[transition-state theory on rev-vdW-DF2//r²SCAN+rVV10] bare Ru(0001), reaction HfCp(NMe2)3 → C11H22HfN3* + H* (by C-H scission; HfCp(NMe2)3 = (cyclopentadienyl)tris(dimethylamido)hafnium) at a full inhibitor layer of acetic acid (bound by AcOH → C2H3O2* + ½ H2; 7.6 per nm²), 1.57 nm² cell, gas at 10 Pa (remark: not checked against measurements; from a constrained structure, not a true saddle; the final products' energy is unknown; the inhibitors move aside, over an unknown barrier; with estimated vibrations): lg(r_net / s⁻¹) per site, competing pathways excluded, T = 150 °C = -55.9, lg(r_net / s⁻¹) per site, competing pathways excluded, T = 250 °C = -46.5, lg(r_net / s⁻¹) per site, competing pathways excluded, T = 350 °C = -40.2
[transition-state theory on r²SCAN+rVV10] amorphous Al2O3 with 7.2×10¹⁴ OH/cm², reaction Mo(CO)6 → Mo(CO)5* + CO at a full inhibitor layer of CF3COOH (bound by CF3COOH + OH* → C2O2F3* + H2O; 3.6 per nm²), less one molecule per cell,, supercell area 1.11 nm², p_gas = 10 Pa (remark: not checked against measurements; one patch of a glass that a learned potential made; the slab has a lower form; with estimated vibrations): lg(r_net / s⁻¹) per site, competing pathways excluded, T = 150 °C = -8.4, lg(r_net / s⁻¹) per site, competing pathways excluded, T = 250 °C = -6.7, lg(r_net / s⁻¹) per site, competing pathways excluded, T = 350 °C = -5.5
[transition-state theory on rev-vdW-DF2//r²SCAN+rVV10] amorphous SiO2 with 4.1×10¹⁴ OH/cm², reaction O-H* + AlEt3 → O-AlEt2* + C2H6 (AlEt3 = triethylaluminium) at a full inhibitor layer of (dimethylamino)trimethylsilane (bound by SiMe3(NMe2) + H* → SiC3H9* + C2H7N; 2.8 per nm²), less one molecule per cell,, supercell area 1.45 nm², p_gas = 10 Pa (remark: not checked against measurements; one patch of a glass that a learned potential made; the slab has a lower form; with estimated vibrations): lg(r_net / s⁻¹) per site, competing pathways excluded, T = 150 °C = 0.3, lg(r_net / s⁻¹) per site, competing pathways excluded, T = 250 °C = -0.2, lg(r_net / s⁻¹) per site, competing pathways excluded, T = 350 °C = -0.5
[transition-state theory on HSE06-D3(BJ)//r²SCAN+rVV10] non-crystalline Si3N4 with 4.3 surface NH2 and 4.3 surface NH per square nanometer, reaction Ru(tmm)(CO)3 → Ru(tmm)(CO)2* + CO (Ru(tmm)(CO)3 = tricarbonyl(trimethylenemethane)ruthenium) at a full inhibitor layer of butylamine (bound by BuNH2 → C4H11N*; 1.7 per nm²), supercell area 1.16 nm², p_gas = 10 Pa (remark: not checked against measurements; an unconfirmed saddle; its edge-sharing tetrahedra may be unusually reactive; one patch of a glass that a learned potential made; the reference layer relaxed to a lower form; the slab has a lower form; with estimated vibrations): lg(r_net / s⁻¹) per site, competing pathways excluded, T = 150 °C = -14.5, lg(r_net / s⁻¹) per site, competing pathways excluded, T = 250 °C = -11.8, lg(r_net / s⁻¹) per site, competing pathways excluded, T = 350 °C = -9.9
[transition-state theory on optB88-vdW//r²SCAN+rVV10] bare W(110), reaction Ru(EtCp)2 → Ru(EtCp)* + EtCp* (Ru(EtCp)2 = bis(ethylcyclopentadienyl)ruthenium) at a full inhibitor layer of 3-hexyne (bound by hexyne → C6H9* + ½ H2; 3.4 per nm²), 1.48 nm² cell, gas at 10 Pa (remark: not checked against measurements; from a constrained structure, not a true saddle; its electronic state is in doubt; the final products' energy is unknown; with estimated vibrations): lg(r_net / s⁻¹) per site, competing pathways excluded, T = 150 °C = -95.9, lg(r_net / s⁻¹) per site, competing pathways excluded, T = 250 °C = -77.9, lg(r_net / s⁻¹) per site, competing pathways excluded, T = 350 °C = -65.7
[transition-state theory on r²SCAN+rVV10] bare (100) face of TiN, reaction MoCl5 → MoCl4* + Cl* at a full inhibitor layer of acetylacetone (enol) (bound by Hacac → C5H7O2* + ½ H2; 3.4 per nm²), supercell area 1.78 nm², p_gas = 10 Pa (remark: not checked against measurements; a product has no bond to the surface, and might desorb; each molecule is taken to wait as the bound ion; the adsorbed precursor is ionized, so this holds only at about one per cell; the product can fall back, so it assumes a further step that takes 1 s; with estimated vibrations): lg(r_net / s⁻¹) per site, competing pathways excluded, T = 250 °C = -4.5, lg(r_net / s⁻¹) per site, competing pathways excluded, T = 400 °C = -3.9, lg(r_net / s⁻¹) per site, competing pathways excluded, T = 550 °C = -3.6
[transition-state theory on optB88-vdW//r²SCAN+rVV10] OH-terminated a-MoO3 (4.1 OH/nm²) as a model for molybdenum native oxide, reaction O-H* + HfCl4 → O-HfCl3* + HCl at a full inhibitor layer of 3-hexyne (bound by hexyne + H* → C6H11*; 2.7 per nm²), less one molecule per cell,, supercell area 1.46 nm², p_gas = 10 Pa (remark: not checked against measurements; a surface atom is drawn up, over an unknown barrier; from a constrained structure, not a true saddle; one patch of a glass that a learned potential made; the products lie above the transition state; with estimated vibrations): lg(r_net / s⁻¹) per site, competing pathways excluded, T = 150 °C = 4.1, lg(r_net / s⁻¹) per site, competing pathways excluded, T = 250 °C = 4.0, lg(r_net / s⁻¹) per site, competing pathways excluded, T = 350 °C = 3.9
[transition-state theory on ωB97M-V//r²SCAN+rVV10] amorphous HfO2 with 6.7 OH per nm², reaction Ru(tmm)(CO)3 → Ru(tmm)(CO)2* + CO (Ru(tmm)(CO)3 = tricarbonyl(trimethylenemethane)ruthenium) at a full inhibitor layer of acetic acid (bound by AcOH + OH* → C2H3O2* + H2O; 6.7 per nm²), less one molecule per cell,, 1.19 nm² cell, gas at 10 Pa (remark: not checked against measurements; a surface atom is drawn up, over an unknown barrier; from a constrained structure, not a true saddle; one patch of a glass that a learned potential made; the final products' energy is unknown; with estimated vibrations): lg(r_net / s⁻¹) per site, competing pathways excluded, T = 150 °C = -54.2, lg(r_net / s⁻¹) per site, competing pathways excluded, T = 250 °C = -43.9, lg(r_net / s⁻¹) per site, competing pathways excluded, T = 350 °C = -36.9
[transition-state theory on rev-vdW-DF2//r²SCAN+rVV10] Co (0001), bare, reaction CoCp2 → Co(C5H5)* + C5H5* (CoCp2 = bis(cyclopentadienyl)cobalt) at a full inhibitor layer of acetylacetone (enol) (bound by Hacac → C5H7O2* + ½ H2; 2.7 per nm²), supercell area 1.47 nm², p_gas = 10 Pa (remark: not checked against measurements; a structure isn't fully relaxed; a surface atom is drawn up, over an unknown barrier; from a constrained structure, not a true saddle; the final products' energy is unknown; the inhibitors move aside, over an unknown barrier; with estimated vibrations): lg(r_net / s⁻¹) per site, competing pathways excluded, T = 150 °C = -54.9, lg(r_net / s⁻¹) per site, competing pathways excluded, T = 250 °C = -44.7, lg(r_net / s⁻¹) per site, competing pathways excluded, T = 350 °C = -37.7